[HSE] PbBa2Br3I3 in P-62c, no. 190: energy relative to the ordered P-62m structure = -3.536 meV per atom